compound	symmetry	case	method	remark	result
CsSrBr3	Cm	on the lattice of CsSrI3	PBEsol	-	mean nearest-neighbour distance 3.280 Å; ⟨d$_{NN}$⟩ (Br site, 2-fold coordination) 3.192 Å
TaSnSi	P3$_{2}$12	at the lattice parameters of TaGeSi	PBEsol	-	mean nearest-neighbour distance 2.611 Å; ⟨d$_{NN}$⟩ (Sn site, 10-fold coordination) 2.732 Å
scandium arsenate	I$\bar{4}$	-	PBE	doubtful	mean nearest-neighbour distance 1.742 Å
LaScBr4Cl2	Pm	+1.5% uniaxial strain along [001], other dimensions held	r²SCAN	-	mean nearest-neighbour distance 2.790 Å; shortest center-to-vertex distance in the La coordination polyhedron 2.807 Å; largest La–ligand distance in the first coordination shell 3.591 Å
β1-trinickel silicide	-	+2% (001) biaxial strain, out-of-plane dimension fixed	PBEsol	-	mean nearest-neighbour distance 2.472 Å; shortest center-to-vertex distance in the Ni coordination polyhedron 2.472 Å; largest Ni–ligand distance in the first coordination shell 2.496 Å
Ta$_{2}$Nb$_{3}$C$_{5}$	R$\bar{3}$m	at the lattice parameters of Ta$_{2}$Nb$_{3}$N$_{5}$	PBE	-	mean nearest-neighbour distance 2.205 Å; ⟨d$_{NN}$⟩ (C site, 6-fold coordination) 2.210 Å
TiZn	Pm$\bar{3}$m	at the lattice parameters of MnZn	PBEsol	-	mean nearest-neighbour distance 2.543 Å; ⟨d$_{NN}$⟩ (Ti site, 8-fold coordination) 2.543 Å
HfZr$_{2}$SiO$_{8}$	C2/m	ε = -3% along [100], all other strain components zero	PBEsol	-	mean nearest-neighbour distance 1.896 Å; shortest center-to-vertex distance in the O coordination polyhedron 1.807 Å; largest O–ligand distance in the first coordination shell 2.105 Å
tin monoxide	-	ultrathin sheet, uniaxial strain of +1.2% parallel to the shortest primitive vector	PBE	-	mean nearest-neighbour distance 2.242 Å; separation of the outermost nuclei along the surface normal 2.354 Å; shortest center-to-vertex distance in the O coordination polyhedron 2.242 Å; largest O–ligand distance in the first coordination shell 2.257 Å; in-plane transverse strain -1.232 %
PbCl2	-	sheet	PBEsol	-	mean nearest-neighbour distance 2.895 Å; separation of the outermost nuclei along the surface normal 2.981 Å; lattice parameter along the a axis 4.298 Å; ⟨d$_{NN}$⟩ (Cl site, 3-fold coordination) 2.895 Å
Hf2Zr2C3N	R3m	+1.5% uniaxial strain along [0001], other dimensions held	PBE	-	mean nearest-neighbour distance 2.307 Å; shortest center-to-vertex distance in the Zr coordination polyhedron 2.294 Å; largest Zr–ligand distance in the first coordination shell 2.384 Å
titanium orthosilicate	Cmmm	at the lattice parameters of GeSiO$_{4}$	PBE	-	mean nearest-neighbour distance 1.804 Å; ⟨d$_{NN}$⟩ (Ti site, 6-fold coordination) 1.925 Å
SnSi$_{7}$	P3m1	at the lattice parameters of GeSi$_{7}$	PBEsol	-	mean nearest-neighbour distance 2.334 Å; ⟨d$_{NN}$⟩ (Sn site, 4-fold coordination) 2.481 Å
Mo$_{2}$S$_{2}$SeTe	P3m1	+3% (0001) biaxial strain, out-of-plane dimension fixed	PBE+D3(BJ)	-	mean nearest-neighbour distance 2.503 Å; shortest center-to-vertex distance in the Mo coordination polyhedron 2.429 Å; largest Mo–ligand distance in the first coordination shell 2.719 Å
TaRuCo$_{2}$	P4/mmm	shear strain of +5.4% between the [110] and [001] directions	PBE	-	mean nearest-neighbour distance 2.585 Å; shortest center-to-vertex distance in the Ru coordination polyhedron 2.585 Å; largest Ru–ligand distance in the first coordination shell 2.686 Å
Ti$_{4}$CdSnC$_{2}$	P$\bar{6}$m2	+2.4% (0001) biaxial strain, out-of-plane dimension fixed	LDA	-	mean nearest-neighbour distance 2.333 Å; shortest center-to-vertex distance in the Sn coordination polyhedron 2.936 Å; largest Sn–ligand distance in the first coordination shell 3.151 Å
CdMg$_{5}$O$_{6}$	-	ultrathin sheet	PBEsol	-	mean nearest-neighbour distance 1.985 Å; separation of the outermost nuclei along the surface normal 1.119 Å; lattice parameter along the a axis 4.018 Å; cell length b 11.64 Å; ⟨d$_{NN}$⟩ (Mg site, 4-fold coordination) 2.009 Å
rhombohedral perovskite cesium germanium chloride	-	at the lattice parameters of CsGeBr$_{3}$	PBEsol	-	mean nearest-neighbour distance 2.689 Å; ⟨d$_{NN}$⟩ (Cl site, 2-fold coordination) 2.743 Å
MgZnNF	P$\bar{6}$m2	-3% (0001) biaxial strain, out-of-plane dimension fixed	PBEsol	-	mean nearest-neighbour distance 1.966 Å; shortest center-to-vertex distance in the Zn coordination polyhedron 1.966 Å; largest Zn–ligand distance in the first coordination shell 2.230 Å
TiSnS4	-	sheet, +3% biaxial strain in its plane	PBE	-	mean nearest-neighbour distance 2.508 Å; separation of the outermost nuclei along the surface normal 2.811 Å; shortest center-to-vertex distance in the Sn coordination polyhedron 2.574 Å; largest Sn–ligand distance in the first coordination shell 2.659 Å
scandium antimonide	Fm$\bar{3}$m	at the lattice parameters of ScAs	PBE	-	mean nearest-neighbour distance 2.745 Å; ⟨d$_{NN}$⟩ (Sb site, 6-fold coordination) 2.745 Å
Ti$_{3}$V$_{2}$Ge$_{3}$	P6$_{3}$/mcm	ε = +1.6% along [0001], all other strain components zero	r²SCAN	-	mean nearest-neighbour distance 2.560 Å; shortest center-to-vertex distance in the V coordination polyhedron 2.556 Å; largest V–ligand distance in the first coordination shell 2.620 Å
Li$_{2}$VNbO$_{6}$	Amm2	at the lattice parameters of Li$_{2}$TaNbO$_{6}$	PBEsol	-	mean nearest-neighbour distance 1.838 Å; ⟨d$_{NN}$⟩ (V site, 5-fold coordination) 1.838 Å
CdZn$_{2}$Te$_{3}$	I$\bar{4}$m2	shear strain of +3% between the [001] and [110] directions	PBEsol	-	mean nearest-neighbour distance 2.658 Å; shortest center-to-vertex distance in the Zn coordination polyhedron 2.631 Å; largest Zn–ligand distance in the first coordination shell 2.652 Å